Computed values

According to PET-OMat-S (machine-learned potential), CoPS (P21/c) has a shear modulus (Hill average) of 102.5 GPa, a Young's modulus (Hill average) of 248.2 GPa, a Poisson's ratio (Hill average) of 0.210, a longitudinal speed of sound in a polycrystal of 7.503 km/s, a transverse speed of sound in a polycrystal of 4.545 km/s and an elastic Debye temperature of 626.5 K. At the PET-OMat-S (machine-learned potential) level, MnFe6Ga (P-6m2) shows a shear modulus (Hill average) of 77.98 GPa, a Young's modulus (Hill average) of 199.8 GPa, an elastic constant C11 of 261.0 GPa, an elastic constant C12 of 111.6 GPa, an elastic constant C13 of 85.69 GPa and an elastic constant C33 of 279.5 GPa. At the GGA-PBEsol level, Mg2InAsN4 (Pmn21) shows a shear modulus (Hill average) of 68.34 GPa, a Young's modulus (Hill average) of 176.1 GPa, a highest zone-centre vibration of the computed cell of 759.1 cm⁻¹, a Poisson's ratio (Hill average) of 0.289, a longitudinal speed of sound in a polycrystal of 6.947 km/s and a transverse speed of sound in a polycrystal of 3.787 km/s. At the PET-OMAD-S (machine-learned potential) level, BaSrSeTe (R3m) shows a shear modulus (Hill average) of 21.99 GPa, a Young's modulus (Hill average) of 54.83 GPa, an elastic constant C11 of 61.77 GPa, an elastic constant C12 of 19.76 GPa, an elastic constant C13 of 25.68 GPa and an elastic constant C33 of 59.23 GPa. At the SevenNet-0 (machine-learned potential) level, Zr2Ir3In2 (R-3m) shows a shear modulus (Hill average) of 26.56 GPa, a Young's modulus (Hill average) of 74.80 GPa, an elastic constant C11 of 186.2 GPa, an elastic constant C12 of 134.1 GPa, an elastic constant C13 of 103.2 GPa and an elastic constant C33 of 173.1 GPa. According to MACE-MPA-0 (machine-learned potential), Cd4ZnHgS4Se2 (Cm) has a shear modulus (Hill average) of 15.73 GPa, a Young's modulus (Hill average) of 42.57 GPa, a highest zone-centre vibration of the computed cell of 266.8 cm⁻¹, an energy of mixing from Cd2HgS2Se and Cd2ZnS2Se in the Cmc21 structure of 3.816 meV/atom, a Poisson's ratio (Hill average) of 0.353 and a longitudinal speed of sound in a polycrystal of 3.641 km/s. At the PET-OMat-S (machine-learned potential) level, PdAuNiSn2 (P3m1) shows a shear modulus (Hill average) of 16.54 GPa, a Young's modulus (Hill average) of 47.07 GPa, an elastic constant C11 of 123.3 GPa, an elastic constant C12 of 96.93 GPa, an elastic constant C13 of 77.17 GPa and an elastic constant C33 of 166.1 GPa. At the HSE level, CdAlInO4 (Imma) shows a shear modulus (Hill average) of 65.29 GPa, a Young's modulus (Hill average) of 172.9 GPa, an energy of mixing from CdIn2O4 and CdAl2O4 in the Fd-3m structure of 36.74 meV/atom, a Poisson's ratio (Hill average) of 0.324, a longitudinal speed of sound in a polycrystal of 6.332 km/s and a transverse speed of sound in a polycrystal of 3.229 km/s. At the EAM (force field) level, Co2Ni3Pd3 (P2/m) shows a shear modulus (Hill average) of 53.32 GPa, a Young's modulus (Hill average) of 144.0 GPa, a highest zone-centre vibration of the computed cell of 273.4 cm⁻¹, an energy of mixing from CoNi3 and CoPd3 in the R-3m structure of 42.54 meV/atom, a Poisson's ratio (Hill average) of 0.350 and a longitudinal speed of sound in a polycrystal of 4.798 km/s. At the SevenNet-l3i5 (machine-learned potential) level, Ti2VFe (P4/mmm) shows a shear modulus (Hill average) of 39.82 GPa, a Young's modulus (Hill average) of 110.5 GPa, an elastic constant C11 of 251.7 GPa, an elastic constant C12 of 131.8 GPa, an elastic constant C13 of 128.6 GPa and an elastic constant C33 of 202.2 GPa. According to MACE-MPA-0 (machine-learned potential), Zn2MnNbO6 (P1) has a shear modulus (Hill average) of 61.11 GPa, a Young's modulus (Hill average) of 158.0 GPa, a Poisson's ratio (Hill average) of 0.293, a longitudinal speed of sound in a polycrystal of 6.175 km/s, a transverse speed of sound in a polycrystal of 3.342 km/s and an elastic Debye temperature of 493.8 K. At the MACE-MPA-0 (machine-learned potential) level, Fe6AlGaB (P-6) shows a shear modulus (Hill average) of 68.10 GPa, a Young's modulus (Hill average) of 179.2 GPa, a highest zone-centre vibration of the computed cell of 546.4 cm⁻¹, a Poisson's ratio (Hill average) of 0.316, a longitudinal speed of sound in a polycrystal of 5.957 km/s and a transverse speed of sound in a polycrystal of 3.090 km/s. According to GGA-PBEsol, BaSr5N3H3 (P31m) has a shear modulus (Hill average) of 24.36 GPa, a Young's modulus (Hill average) of 60.76 GPa, a highest zone-centre vibration of the computed cell of 741.0 cm⁻¹, an energy of mixing from Ba2NH and Sr2NH in the P-3m1 structure of 1.459 meV/atom, a Poisson's ratio (Hill average) of 0.247 and a longitudinal speed of sound in a polycrystal of 4.054 km/s. At the PET-OMat-S (machine-learned potential) level, Y2Ge5 (Pmmn) shows a shear modulus (Hill average) of 38.61 GPa, a Young's modulus (Hill average) of 98.43 GPa, a Poisson's ratio (Hill average) of 0.275, a longitudinal speed of sound in a polycrystal of 4.533 km/s, a transverse speed of sound in a polycrystal of 2.527 km/s and an elastic Debye temperature of 302.6 K. According to LDA, CsRbCa2Bi2 (P4mm) has a shear modulus (Hill average) of 9.33 GPa, a Young's modulus (Hill average) of 24.15 GPa, an elastic constant C11 of 38.37 GPa, an elastic constant C12 of 6.35 GPa, an elastic constant C13 of 13.97 GPa and an elastic constant C33 of 30.88 GPa. According to SevenNet-l3i5 (machine-learned potential), Ti2RuNiSb2 (I-42d) has a shear modulus (Hill average) of 41.59 GPa, a Young's modulus (Hill average) of 112.7 GPa, an elastic constant C11 of 185.2 GPa, an elastic constant C12 of 102.8 GPa, an elastic constant C13 of 101.3 GPa and an elastic constant C33 of 181.7 GPa. According to PET-OMat-S (machine-learned potential), Cu3AgCd2Sn2Se8 (C2) has a shear modulus (Hill average) of 17.58 GPa, a Young's modulus (Hill average) of 47.22 GPa, a highest zone-centre vibration of the computed cell of 217.8 cm⁻¹, an energy of mixing from Cu2CdSnSe4 and Ag2CdSnSe4 in the I-42m structure of 3.224 meV/atom, a Poisson's ratio (Hill average) of 0.343 and a longitudinal speed of sound in a polycrystal of 3.653 km/s. According to PET-MAD-S 1.6 (machine-learned potential), HfZrMoSi2 (Cmmm) has a shear modulus (Hill average) of 118.3 GPa, a Young's modulus (Hill average) of 284.7 GPa, a highest zone-centre vibration of the computed cell of 444.0 cm⁻¹, an energy of mixing from Hf2MoSi2 and Zr2MoSi2 in the P4/mbm structure of -1.647 meV/atom, a Poisson's ratio (Hill average) of 0.203 and a longitudinal speed of sound in a polycrystal of 6.168 km/s. According to GGA-PBEsol, BaSrSn2F12 (R-3m) has a shear modulus (Hill average) of 19.14 GPa, a Young's modulus (Hill average) of 51.69 GPa, an elastic constant C11 of 82.20 GPa, an elastic constant C12 of 52.02 GPa, an elastic constant C13 of 33.11 GPa and an elastic constant C33 of 116.9 GPa. At the MACE-MPA-0 (machine-learned potential) level, Zr2Pt2GeSi (R3m) shows a shear modulus (Hill average) of 59.57 GPa, a Young's modulus (Hill average) of 160.3 GPa, an elastic constant C11 of 258.1 GPa, an elastic constant C12 of 135.2 GPa, an elastic constant C13 of 126.8 GPa and an elastic constant C33 of 267.3 GPa. According to GGA-PBEsol, BaThSb2 (R-3m) has a shear modulus (Hill average) of 26.66 GPa, a Young's modulus (Hill average) of 67.65 GPa, an elastic constant C11 of 82.95 GPa, an elastic constant C12 of 24.22 GPa, an elastic constant C13 of 37.66 GPa and an elastic constant C33 of 74.27 GPa. According to PET-OMat-S (machine-learned potential), CaMg4La5 (P4/mmm) has a shear modulus (Hill average) of 15.56 GPa, a Young's modulus (Hill average) of 39.25 GPa, an elastic constant C11 of 39.39 GPa, an elastic constant C12 of 25.28 GPa, an elastic constant C13 of 23.07 GPa and an elastic constant C33 of 29.69 GPa. According to MACE-MPA-0 (machine-learned potential), Ba6CaMg (I4/mmm) has a shear modulus (Hill average) of 5.56 GPa, a Young's modulus (Hill average) of 14.27 GPa, an elastic constant C11 of 19.21 GPa, an elastic constant C12 of 3.51 GPa, an elastic constant C13 of 9.70 GPa and an elastic constant C33 of 14.87 GPa. At the PET-OMAD-S (machine-learned potential) level, Ta3NbW8 (Cm) shows a shear modulus (Hill average) of 92.76 GPa, a Young's modulus (Hill average) of 247.6 GPa, a highest zone-centre vibration of the computed cell of 238.6 cm⁻¹, an energy of mixing from TaW2 and NbW2 in the Cmcm structure of 0.859 meV/atom, a Poisson's ratio (Hill average) of 0.335 and a longitudinal speed of sound in a polycrystal of 4.567 km/s. According to SevenNet-0 (machine-learned potential), Rb2OsO2F4 (C2/m) has a shear modulus (Hill average) of 10.34 GPa, a Young's modulus (Hill average) of 27.01 GPa, a highest zone-centre vibration of the computed cell of 903.1 cm⁻¹, a Poisson's ratio (Hill average) of 0.307, a longitudinal speed of sound in a polycrystal of 2.710 km/s and a transverse speed of sound in a polycrystal of 1.431 km/s. According to SevenNet-l3i5 (machine-learned potential), LiMnPt2Sn2 (P-4m2) has a shear modulus (Hill average) of 18.43 GPa, a Young's modulus (Hill average) of 51.62 GPa, an energy of mixing from LiPtSn and MnPtSn in the F-43m structure of 15.54 meV/atom, a Poisson's ratio (Hill average) of 0.400, a longitudinal speed of sound in a polycrystal of 3.411 km/s and a transverse speed of sound in a polycrystal of 1.391 km/s. At the rVV10 level, HfSn4S2Se8 (P3m1) shows a shear modulus (Hill average) of 18.64 GPa, a Young's modulus (Hill average) of 47.48 GPa, an elastic constant C11 of 100.2 GPa and an elastic constant C12 of 28.19 GPa. At the PET-OMAD-S (machine-learned potential) level, CdHg2Te3 (Cmc21) shows a shear modulus (Hill average) of 11.28 GPa, a Young's modulus (Hill average) of 30.86 GPa, a highest zone-centre vibration of the computed cell of 148.6 cm⁻¹, an energy of mixing from CdTe and HgTe in the P63mc structure of 3.125 meV/atom, a Poisson's ratio (Hill average) of 0.368 and a longitudinal speed of sound in a polycrystal of 2.741 km/s. According to PET-MAD-S 1.6 (machine-learned potential), Ti8ZnSb2 (C2/m) has a shear modulus (Hill average) of 36.96 GPa, a Young's modulus (Hill average) of 98.79 GPa, a Poisson's ratio (Hill average) of 0.337, a longitudinal speed of sound in a polycrystal of 5.044 km/s, a transverse speed of sound in a polycrystal of 2.503 km/s and an elastic Debye temperature of 320.9 K. At the PET-OMat-S (machine-learned potential) level, ZrAgZn2 (Fm-3m) shows a shear modulus (Hill average) of 39.27 GPa, a Young's modulus (Hill average) of 104.4 GPa, an elastic constant C11 of 137.3 GPa, an elastic constant C12 of 84.12 GPa, an elastic constant C44 of 50.99 GPa and a Poisson's ratio (Hill average) of 0.329. According to PET-OMat-S (machine-learned potential), InPd2SbBi (C2/m) has a shear modulus (Hill average) of 22.42 GPa, a Young's modulus (Hill average) of 61.64 GPa, a highest zone-centre vibration of the computed cell of 172.5 cm⁻¹, a Poisson's ratio (Hill average) of 0.375, a longitudinal speed of sound in a polycrystal of 3.453 km/s and a transverse speed of sound in a polycrystal of 1.545 km/s. According to PET-OMat-S (machine-learned potential), FeAl6Ge2 (P-62m) has a shear modulus (Hill average) of 21.53 GPa, a Young's modulus (Hill average) of 59.22 GPa, an elastic constant C11 of 122.0 GPa, an elastic constant C12 of 86.19 GPa, an elastic constant C13 of 47.96 GPa and an elastic constant C33 of 113.0 GPa.